lithium zinc antimonide in #216 by r²SCAN -> cell volume per atom 21 Å3/atom